Calculated properties

[r²SCAN ΔSCF on r²SCAN+rVV10 geometries] Si(111) with a full monolayer of H, one bound to each top Si atom, C atom (in C2H5; bonded to 3 H and C) of reacted C2H4 (turned into C2H5 (with H from the slab, on Si)), adsorbate coverage of 0.87 per nm² (remark: not checked against measurements; other products may be lower): C 1s binding energy minus that of C bonded to 2 H and C in gaseous C2H4 = -1.44 eV, initial-state C 1s CLS vs. C with 2 H and one C as nearest neighbors in C2H4 vapor = 0.14 eV, final-state contribution to the C 1s core-level shift relative to C bonded to 2 H and C in gas-phase C2H4 = -1.58 eV
[HSE06 ΔSCF on r²SCAN+rVV10 geometries] α-cristobalite SiO2(101) surface with 4.9 single silanol groups per nm², C atom (in C3H9AlNO; bonded to 3 H and C; one of 2 alike) of the adsorbed product of the step O-AlMe(OiPr)* + NH3 → O-Al(NH2)(OiPr)* + CH4 (earlier: AlMe2(OiPr) monomer binds at O-H and loses Me as CH4), adsorbate coverage of 0.61 per nm² (remark: not checked against measurements; the product may have lower forms): shift in carbon 1s binding energy from that of carbon bonded to 3 H and one C in gaseous dimethylaluminium isopropoxide = -0.23 eV
[PBEsol ΔSCF on r²SCAN+rVV10 geometries] clean TiN(100) slab, C atom (in C3H5O2; bonded to 3 H and C) of reacted EtCOOH (split into C3H5O2 (on Ti) and H (on Ti)), adsorbate coverage of 0.86 per nm² (remark: not checked against measurements; other products may be lower; the hole is probably overscreened in this small cell; a charge-transfer final state, so the main line may lie higher): C 1s binding energy shift relative to C bonded to 3 H and C in gas-phase propionic acid, after adding the work function of the adsorbate-free surface = -1.99 eV
[RPBE ΔSCF on r²SCAN+rVV10 geometries] Mo(110) (clean surface), C atom (in C2H5S; bonded to 3 H and C) of the adsorbed product of the step EtSH → SEt* + H* (EtSH dissociates at a bond to H), adsorbate coverage of 0.89 per nm² (remark: not checked against measurements; the product may have lower forms): core-level C 1s binding-energy shift (relative to C bonded to 3 H and C in gaseous EtSH, after adding the adsorbate-free surface's work function) = -1.22 eV
[RPBE ΔSCF on r²SCAN+rVV10 geometries] Ir(111) surface with a 1/4 ML (2×2) oxygen overlayer in fcc hollow sites, C atom (in C5H5; bonded to H and 2 C, and to Ir of the surface; one of 5 alike) of the adsorbed product of the step RuCp2 → Ru(C5H5)* + C5H5*, adsorbate coverage of 0.98 per nm² (remark: not checked against measurements; the product may have lower forms): binding-energy shift ΔEB of the C 1s level from that of C bound to H, 2 C and Ru in gaseous Cp2Ru after addition of the adsorbate-free surface's work function φ = -0.42 eV
[r²SCAN ΔSCF on r²SCAN+rVV10 geometries] Ru(0001) (clean surface), C atom (bonded to F and 2 C, and to Ru of the surface; C-F 1.41 Å, C-C 1.44 to 1.47 Å, C-surface Ru 2.14 Å) of intact adsorbed hexafluorobutadiene, adsorbate coverage of 0.99 per nm² (remark: not checked against measurements): core-level C 1s binding-energy shift (relative to C bonded to 2 C and F in gaseous C4F6, after adding the adsorbate-free surface's work function) = -2.99 eV, initial-state part of the C 1s shift (relative to C bonded to 2 C and F in gaseous C4F6, after adding the adsorbate-free surface's work function) = 0.42 eV, final-state (screening) part of the C 1s shift (relative to C bonded to 2 C and F in gaseous C4F6, after adding the adsorbate-free surface's work function) = -3.41 eV
[r²SCAN ΔSCF on r²SCAN+rVV10 geometries] monoclinic HfO2(-111) hydroxylated to 2.3 bridged and 2.3 terminal OH groups/nm², C atom (bonded to H, 2 C and Ru; one of 4 alike) of intact adsorbed tricarbonyl(1,3-cyclohexadiene)ruthenium, adsorbate coverage of 0.76 per nm² (remark: not checked against measurements): core-level C 1s binding-energy shift (relative to C bonded to H, 2 C and Ru in gaseous Ru(chd)(CO)3, 1.43, 1.51 and 2.22 Å from its heavy neighbours) = -0.19 eV, initial-state part of the C 1s shift (relative to C bonded to H, 2 C and Ru in gaseous Ru(chd)(CO)3, 1.43, 1.51 and 2.22 Å from its heavy neighbours) = 0.68 eV, final-state (screening) part of the C 1s shift (relative to C bonded to H, 2 C and Ru in gaseous Ru(chd)(CO)3, 1.43, 1.51 and 2.22 Å from its heavy neighbours) = -0.87 eV
[r²SCAN ΔSCF on r²SCAN+rVV10 geometries] F/a-Al2O3 at 7.2 F atoms nm⁻², C atom (bonded to 3 H and N; one of 2 alike) of intact adsorbed SiMe3(NMe2), adsorbate coverage of 0.90 per nm² (remark: not checked against measurements; one small patch, and a learned potential made the glass; the surface is metastable, as it has a lower form; a bond of the surface opens): XPS chemical shift of C 1s with respect to C bonded to 3 H and one N in gaseous (dimethylamino)trimethylsilane = 0.92 eV, initial-state shift ΔE_init(C 1s) relative to C bonded to 3 H and N in a free Me3SiNMe2 molecule = 1.79 eV, C 1s binding energy shift due to final-state screening (reference: carbon attached to 3 H and one N in an isolated SiMe3(NMe2) molecule) = -0.87 eV